First-principles data

With optB88-vdW//r²SCAN+rVV10, we obtain for bis(acetylacetonato)dioxomolybdenum adsorbed on β-Si3N4(0001) with 6.0 OH and 6.0 NH per nm² (1.50 nm² cell) (remark: not checked against measurements; the slab has a lower form) a molecular adsorption energy (negative if bound) of -1.55 eV.
Calculations on (cyclopentadienyl)tris(dimethylamido)hafnium adsorbed on a full inhibitor layer of hexanethiol (bound by HexSH → C6H13S* + ½ H2; 6.1 per nm²) on clean (110) facet of W (1.48 nm² supercell) with optB88-vdW//r²SCAN+rVV10 (remark: not checked against measurements) yield a molecular adsorption energy (negative if bound) of -0.57 eV.
Calculations on tricarbonyl(trimethylenemethane)ruthenium adsorbed on a full inhibitor layer of (dimethylamino)trimethylsilane (bound by SiMe3(NMe2) + H* → SiC3H9* + C2H7N; 0.7 per nm²) on methylated amorphous SiO2 (a model of SiOCH), with 2.8 Si-CH3 and 1.4 OH per nm² (1.45 nm² cell) with rev-vdW-DF2//r²SCAN+rVV10 (remark: not checked against measurements; one patch of a glass that a learned potential made; the slab may have a lower form) yield a molecular adsorption energy (negative if bound) of -0.48 eV.
Calculations on TaCl5 adsorbed on a full inhibitor layer of aniline (bound by aniline → C6H6N* + ½ H2; 1.9 per nm²) on clean (0001) facet of Ru (1.57 nm² supercell) with r²SCAN+rVV10 (remark: not checked against measurements; the inhibitors move aside, over an unknown barrier) yield a molecular adsorption energy (negative if bound) of -2.68 eV.